Simulation summary

Task: estimate the PBEsol ΔSCF on HSE06 geometries result for a Ga atom (bonded to 1 O at 2.26 Å and 2 As at 2.58 to 2.65 Å; 0.0 Å from the defect's centre; 0.2 Å into the GaAs from the interface) at a Ga dangling bond (backed by two As and one O) (charge -1; 0.2 Å into the GaAs from the interface) in a stack of Al2O3-covered, gallium-terminated GaAs(001) (remark: atoms' shifts narrowly missed their lab check; one small model of the interface; includes a wider rearrangement of the stack).
Answer: Ga 2p CLS vs. the mean BE in the defect-free GaAs interior -0.72 eV, initial-state component of the Ga 2p binding-energy shift, referenced to the average peak position inside the pristine GaAs -1.20 eV and Ga 2p core-level shift due to final-state screening, measured from the interior average of the GaAs with the defect absent 0.48 eV

Q: What does PBE0-D3(BJ)//ωB97X-D3(BJ) give for the protonolysis reaction Ru(CH3O)F4(g) + CH3OH(g) → Ru(CH3O)2F3(g) + HF(g) (remark: the same calculation in ωB97M-V missed its lab check on activation energies; the saddle lies below the separated products; spin-contaminated)?
A: The doublet TS enthalpy relative to isolated reactants (T = 298 K) is -22.1 kJ mol⁻¹.

Task: estimate the PBEsol ΔSCF on r2SCAN+rVV10 geometries result for a surface O atom (bonded to H and 3 Al; donating an H bond to O; 1.4 Å below the adsorbate-free surface's top heavy atom) beside reacted acetylacetone (enol) (split into C5H7O2 (on Al) and H (on O)) on hydroxylated α-Al2O3(1-102), with 4.1 terminal OH and 4.1 bridging OH per nm² (coverage 0.82 per nm²) (remark: other products may be lower).
Answer: EB(O 1s) (adsorbate-free surface E_vac = 0, calibrated to one experimental line) 537.11 eV and O 1s binding energy shift relative to the substrate peak 1.24 eV

Task: estimate the HSE06 ΔSCF on r2SCAN geometries result for an yttrium-for-zirconium substitution neighboring an aluminum-for-hafnium substitution in hafnium zirconate (Pc, #7) (polar orthorhombic phase, Hf and Zr in alternate (001) planes, charge -2, atom: Y with 8 O at 2.13 to 3.04 Å, part of the defect) (remark: such values missed their lab check, which had only other elements).
Answer: Y 3d core-level binding energy shift relative to substitutional Y on the Hf site in charge state -1 -0.03 eV

Task: estimate the HISS result for F on O's site in amorphous In-Ga oxide (In:Ga = 1:1) (at an O site originally bonded to In at 2.05 Å, In at 2.06 Å, In at 2.09 Å) (remark: a learned potential made the glass; not checked against measurements; one site in one model).
Answer: Fermi level, counted upwards from the conduction band minimum, at which the ion takes two electrons and parts into a neutral O vacancy and a distant ion (charge +1) 0.09 eV

Task: estimate the PBEsol result for chemical (antisite) disorder in orthorhombic titanium monosilicide (Pnma, #62) (long-range order parameter S = 0.90 (S = 1 fully ordered, S = 0 fully random), ferromagnetic starting moments) (remark: relaxed without spin).
Answer: typical Si–Si NN distance 2.39 Å, typical shortest Si–Ti distance for each Si atom 2.54 Å and typical Ti–Ti NN distance 3.10 Å

Task: estimate the r2SCAN-D4/SMD//B3LYP-D4 result for the aqueous oxidation of the Ge-Ge bond of Ge(OH)2-Ge on an edge of a ten-atom cage cut from germanium and capped with H, as on a (100) face (a cluster model of germanium) by H2O2 (oxidation by a one-step mechanism, 1 mol dm⁻³ etchant, 3 explicit water molecules added) (remark: this method missed its lab check; ωB97M-V's barriers for Ge and SiGe are far above those from measured etch rates).
Answer: ΔG‡ at 25 °C (maximum rise in G from the reactants or any prior minimum) 85.8 kJ mol⁻¹ and log₁₀(k_TST/s⁻¹) per bond (25 °C, [etchant] = 1 M) -2.2

Task: estimate the HSE06 on r2SCAN geometries result for an O atom (bonded to 3 In and 1 Ga; 3.09 Å from the defect) at an O vacancy holding one H (charge +1; as H on metal; the missing O was bonded to 3 In and 1 Ga; nearest metals In at 2.1 Å, In at 2.1 Å, Ga at 2.4 Å, In at 2.6 Å and In at 3.6 Å) in amorphous In-Ga oxide (In:Ga = 3:1) (remark: such values missed their lab check; a learned potential made the glass).
Answer: ¹⁷O NMR quadrupolar coupling parameter C_Q 2.83 MHz

Task: estimate the r2SCAN+rVV10 result for the band of the skeletal bend at C bonded to three C and Ru (mixed with the C-C stretch of CH3 bonded to C; the highest in wavenumber of 4 such; one mode per cell) at the reacting site after the step O-H* + Ru(EtCp)(dmpd) → O-Ru(dmpd)* + EtCpH (dmpd = 2,4-dimethylpentadienyl) on α-cristobalite SiO2(101) slab bearing 4.9 single silanols (≡Si-OH) per square nanometer of surface (1.6 nm² per periodic cell) (remark: such values missed their lab check in r2SCAN+rVV10; the product may have lower forms).
Answer: ω_harm 874 cm-1

Task: estimate the binary-encounter-Bethe (BEB) theory on G0W0 levels//ωB97X-D3(BJ) result for gaseous NbF4(OtBu) (name: (tert-butoxo)tetrafluoroniobium) (remark: not checked against measurements).
Answer: 15 eV total electron ionisation (EI) cross-section 0.685 Å², 20 eV total electron ionisation (EI) cross-section 4.49 Å², 30 eV total electron ionisation (EI) cross-section 11.1 Å², 50 eV total electron ionisation (EI) cross-section 17.6 Å², 70 eV total electron ionisation (EI) cross-section 19.9 Å² and 100 eV total electron ionisation (EI) cross-section 20.5 Å²

Task: estimate the rev-vdW-DF2 result for the transition state for diffusion of P into the W(110) surface (1.8 P atoms/nm², between its most stable site on the surface and that 2.15 to 4.3 Å deep) (remark: the saddle leads to a state with a displaced host atom).
Answer: maximum relaxation distance of any host atom 0.50 Å and host deformation energy 4.93 eV

Task: estimate the ωB97M-V/C-PCM//B3LYP-D4 with no outer waters and a literature proton hydration energy result for the aqueous equilibrium [Sr(SO4)(H2O)7] ⇌ [Sr(SO4)(OH)(H2O)5]⁻ + H2O + H⁺ (ligand, in any protonation state: sulfate) (remark: the same calculation in ωB97M-V/SMD missed its lab check).
Answer: pK_a at 25 °C 17.8